Simulation summary

orthorhombic Zn3CuO3 (space group #18); r²SCAN; volume per atom 11.7 Å3/atom
monoclinic FeTc3Th2 (space group #12), no spin; r²SCAN; E_form 0.05 eV/atom
Cr2IrO6 (space group P42/mnm); r²SCAN; mass per unit volume 7.32 g cm⁻³; formation energy ΔEcp relative to the most competing phases -5 meV/atom; atomization energy per atom 5.25 eV/atom; D(EF) 0.18 per eV per atom
monoclinic Sn2CuO3 (space group #6); r2SCAN+rVV10; volume per atom 13.4 Å3/atom
monoclinic CrP2O7 (space group #4); r2SCAN+U; volume per atom 11.8 Å3/atom
MnPd4Te (space group I4/mmm); r²SCAN; mass per unit volume 9.36 g cm⁻³; formation energy ΔEcp relative to the most competing phases 101 meV/atom; atomization energy per atom 3.96 eV/atom; D(EF) 0.51 per eV per atom
tetragonal TiSeF8 (space group #114); r2SCAN+rVV10; theoretical min. direct gap 5.21 eV
CaB2O4 (space group P21/c), (100) surface; r²SCAN; surface energy per unit area 0.98 J m⁻²